With rev-vdW-DF2, we obtain for montroydite (HgO) (+1.5% strain along [100], no Poisson relaxation) (remark: without LO-TO splitting) a highest optical phonon frequency at Γ of 554 cm-1.